Simulation summary

## reaction AlCpCl* → Al(Cp)* + Cl* on Al/Co-terminated CoAl(110)
optB88-vdW//rev-vdW-DF2 results
remark: the same calculation in rev-vdW-DF2 missed its lab check
activation barrier from the adsorbed reactant: 0.89 eV

## H atom transfer from adsorbed CH3CH2CH3 to the Si-terminated NiSi2(111) surface, leaving CH3CH2CH2*
harmonic transition-state theory on RPBE//rev-vdW-DF2 results
log10 of the backward rate constant in s⁻¹ (300 °C, per site at unit coverages): -3.6
log10 of the reaction probability per collision from the gas (300 °C): -19.0

## the gas-phase oxidative addition Ir(EtCp) + CH3OH → IrH(CH3O)(EtCp)
ωB97M-V//ωB97X-D3(BJ) results
remark: this method missed its lab check on activation energies; strong spin-orbit coupling is left out
activation enthalpy at 298 K (from separated reactants, triplet path): -32.3 kJ/mol

## the aqueous cleavage of the Ge-Ge bond of Ge(GeH3)2(OH)-GeH3 (a cluster model of germanium) by HF, 3 further explicit waters, etchant at 1 mol/L, direct path with no adduct
PBE0-D3(BJ)/SMD//B3LYP-D4 results
remark: this method missed its lab check
Gibbs energy of the reactant complex relative to the separated reactants (25 °C): 11.2 kJ/mol
Gibbs energy of the first transition state relative to the separated reactants (Ge-F forms, Ge-Ge breaks and 2 H transfers, 25 °C): 137.6 kJ/mol
Gibbs energy of the intermediate relative to the separated reactants (with the bond broken and a new group on the center, 25 °C): 130.9 kJ/mol
Gibbs energy of the product complex relative to the separated reactants (25 °C): 19.6 kJ/mol

## wurtzite AlN (space group P63mc), Pt on Al's site, neutral, 3 unpaired electrons
r2SCAN results
displacement of Pt from the lattice site: 0.04 Å

## zircon-type ZrSiO4, fluorine–hydrogen defect pair (F_O–H_i), charge -1, C1 symmetry, local vibrational mode: the 3rd highest of 4, a bend or wag of H across its bond to Si, in a phonon gap
HSE06 at r²SCAN's lattice results
remark: its lab check passed, but had no case like this
harmonic wavenumber: 824 cm-1

## baddeleyite (ZrO2), arsenic-on-zirconium substitution, charge -1, no free-carrier scattering, averaged over directions
HSE06 (partly with r²SCAN force constants) + T-matrix and Boltzmann transport results
remark: the same calculation in r2SCAN missed its lab check on dopants that give free carriers; the defect's scattering is probably a little low; the host's anharmonic force constants fit less well than usual
threshold defect concentration (lowering the lattice thermal conductivity at 300 K by 10%): 1.2e+20 cm⁻³

## gaseous GaMe3(PH3), name: trimethyl(phosphine)gallium
ωB97X-D3(BJ) results
Hirshfeld charge on the Ga atom: 0.37 e
Hirshfeld charge on each methyl ligand: -0.20 e
Hirshfeld charge on the phosphine ligand: 0.24 e

## amorphous In-Ga-Zn oxide (In:Ga:Zn = 5:1:3), In atom (neighbours O at 2.11, 2.20, 2.22, 2.25 and 2.32 Å; H at 1.89 Å; nearest metal In at 3.12 Å; 1.89 Å from the defect) at an O vacancy holding two H (charge +2; as one H on metal and a hydroxyl; the missing O was bonded to 3 In and 1 Zn; nearest metals In at 2.0 Å, In at 2.5 Å, In at 2.6 Å, Zn at 2.6 Å and In at 3.6 Å)
r2SCAN results
remark: such values missed their lab check, which had only other elements; a learned potential made the glass
quadrupole coupling C_Q of ¹¹⁵In: -194 MHz
field-gradient asymmetry η: 0.50

## beta-Ga2O3 (space group C2/m), C migration by the vacancy mechanism, path: the lowest for long-range travel along one line, on O's site, paired with a vacancy of O, charge 0
r2SCAN results
remark: not checked against measurements
migration barrier: 2.77 eV

## ZrO2 (polar orthorhombic Pca2₁) doped with Yb on 18.8% of the cation sublattice and charge-balanced by vacancies on 4.69% of O sites, stress-free, one quasi-random Zr26Yb6O61 cell, single domain, axis 1 the long one and 3 along the polarization as counted from fluorite
r²SCAN+rVV10 results
remark: not checked against measurements; the polar phase is strongly distorted; functionals disagree widely
piezoelectric constant e33: -0.09 C/m²

## an isolated pair of neutral N and Na atoms, lowest electronic state found
scalar-relativistic r²SCAN results
energy of the next electron configuration found above the lowest (0.6 Å apart): 0.60 eV
energy of the next electron configuration found above the lowest (0.7 Å apart): 0.61 eV
energy of the next electron configuration found above the lowest (1.3 Å apart): 0.66 eV
energy of the next electron configuration found above the lowest (1.4 Å apart): 0.36 eV
energy of the next electron configuration found above the lowest (1.6 Å apart): 0.69 eV
energy of the next electron configuration found above the lowest (1.8 Å apart): 0.13 eV

## fluorine-passivated Si(100)-2×1 surface with a single F on every dimer atom, C atom (in C2H6Al; bonded to 3 H and Al; one of 2 alike) of reacted AlMe3 (split into C2H6AlF (with F from the slab, on F) and CH3 (on Si)), coverage 0.85 per nm²
r²SCAN ΔSCF on r²SCAN+rVV10 geometries results
remark: its lab check passed, but had no case like this; other products may be lower
core-level C 1s binding energy (from the vacuum level of the adsorbate-free surface, calibrated to one measured line): 288.95 eV

## thermally activated molybdenum ALD on (110)-oriented Mo with (η5-C5H5)Mo(CO)3H in the first half-cycle and CH3OH in the second, doses: 10 Pa for 2 s then 100 Pa for 10 s, with 5 s purges
a mean-field microkinetic model on rev-vdW-DF2 (worse than guessing on published processes) results
remark: this model missed its lab check; the model has no sink for the precursor's carbon, so any that stays limits growth; no growth of Mo, with solid C favoured; that may be false, as this functional puts deposition too far uphill
net Mo growth per cycle (100 °C): 0.00 atoms/nm²
net Mo growth per cycle (200 °C): 0.00 atoms/nm²
net Mo growth per cycle (300 °C): 0.00 atoms/nm²
net Mo growth per cycle (400 °C): 0.00 atoms/nm²

## wurtzite GaN, strontium-on-gallium substitution, in its lowest form at each charge
DD-r²SCAN results
remark: not checked against measurements
lowest principal value of the elastic dipole (positive if it expands the crystal) (charge +1, Fermi level at the valence band top): 17.7 eV
middle principal value of the elastic dipole (positive if it expands the crystal) (charge +1, Fermi level at the valence band top): 22.9 eV
highest principal value of the elastic dipole (positive if it expands the crystal) (charge +1, Fermi level at the valence band top): 23.0 eV

## monolayer GaSe-type GaTe on a polar monolayer of α-In2Se3, 1×1 on 1×1 cells, the polar layer strained to fit, as the polar layer's dipole switches from away from GaSe-type GaTe to toward it
optB86b-vdW results
remark: not checked against measurements
change in energy: 2.08 meV/Å²
change in the electrostatic potential step (vacuum above minus below): 1.995 V
change in the mean electrostatic potential at GaSe-type GaTe's atoms relative to the polar layer's: 0.895 V

## Si dangling bond (backed by three O) with added H near the interface of SiO2 on Si(001), 3.1 Å into the amorphous SiO2 from interface 1
r2SCAN results
remark: one site in one model; a lower structure may be missing; the same calculation in HSE06 missed its lab check
binding energy (positive if bound) relative to a free H atom (charge 0 before and after): 4.29 eV
binding energy (positive if bound) relative to a free H atom (Fermi level at the VBM of Si): 4.29 eV
binding energy (positive if bound) relative to a free H atom (Fermi level at mid-gap of Si): 4.29 eV
binding energy (positive if bound) relative to a free H atom (Fermi level at the CBM of Si): 4.29 eV

## 4H-SiC, beryllium-on-carbon substitution, on the quasi-cubic site of C, net spin 0 μB at charge +4 and 1 μB at charge +3
DD-r²SCAN results
remark: it has rearranged away from the named sites; an unsure charge correction; such values missed their lab check
relaxation energy (charge +4, from the geometry of charge +3): 0.56 eV
Huang Rhys factor (charge +4, from the geometry of charge +3): 12
effective phonon energy (charge +4, along the +4/+3 configuration coordinate): 44 meV
relaxation energy (charge +3, from the geometry of charge +4): 0.52 eV
Huang Rhys factor (charge +3, from the geometry of charge +4): 11
effective phonon energy (charge +3, along the +4/+3 configuration coordinate): 44 meV

## wurtzite-type AlN containing Hf at 6.25% of cation sites and charge-balancing cation vacancies at 2.08% of cation sites, (0001) film at -1% biaxial strain, one quasi-random Al44Hf3N48 cell
r²SCAN+rVV10 results
mean Born effective charge of Al (perpendicular to c): 2.56 e
mean Born effective charge of Al (along c): 2.70 e
mean Born effective charge of Hf (perpendicular to c): 3.51 e
mean Born effective charge of Hf (along c): 3.97 e
mean Born effective charge of N (perpendicular to c): -2.56 e
mean Born effective charge of N (along c): -2.72 e

## Ca-doped monoclinic HfO2 (P21/c) with Ca on 6.25% of cation sites and charge-compensating vacancies on 3.12% of O sites, clamped to the polar phase's (001) plane at -2% biaxial strain, in its own lowest orientation, one quasi-random Hf30Ca2O62 cell
r2SCAN results
remark: not checked against measurements
shortest edge of the pseudocubic cell: 4.933 Å
middle edge of the pseudocubic cell: 5.152 Å
longest edge of the pseudocubic cell: 5.391 Å

## amorphous In-Ga-Zn-O (In:Ga:Zn = 4:2:3), Zn atom (bonded to 4 O at 1.95 to 2.01 Å), defect-free, quenched sample 4
HSE06 on r²SCAN geometries results
remark: such values missed their lab check; a learned potential made the glass; the sign means little, as η is near 1
quadrupole coupling C_Q of ⁶⁷Zn: -14.8 MHz

## pair of neutral V and Pb atoms in vacuum, lowest electronic state found, relative to the separate atoms
scalar-relativistic Hartree-Fock results
remark: not checked against measurements; lacks spin-orbit coupling, which matters here
interaction energy (1.6 Å apart): 20.38 eV
interaction energy (1.8 Å apart): 9.632 eV
interaction energy (2 Å apart): 4.527 eV
interaction energy (2.2 Å apart): 1.703 eV
interaction energy (2.4 Å apart): 0.221 eV

## gaseous W(CO)5(PH3), name: pentacarbonyl(phosphine)tungsten
binary-encounter-Bethe (BEB) theory on Hartree-Fock orbitals with an ωB97M-V threshold results
remark: not checked against measurements; its ionization threshold is unsure; Hartree-Fock's electronic state may differ from DFT's
total electron-impact ionization cross section at 8 eV: 0.112 Å²
total electron-impact ionization cross section at 10 eV: 1.29 Å²
total electron-impact ionization cross section at 12 eV: 2.46 Å²
total electron-impact ionization cross section at 15 eV: 4.04 Å²
total electron-impact ionization cross section at 20 eV: 7.57 Å²
total electron-impact ionization cross section at 30 eV: 14.5 Å²

## GaN, layered hexagonal, buckling suppressed by constraint, La dopant on 33.3% of cation sites, clamped to the wurtzite phase's (0001) plane at 0% biaxial strain, one quasi-random Ga32La16N48 cell
HSE06 on r²SCAN+rVV10 geometries results
remark: not checked against measurements
highest filled level relative to the wurtzite film's (aligned at the anions): 0.25 eV
lowest empty level relative to the wurtzite film's (aligned at the anions): -0.20 eV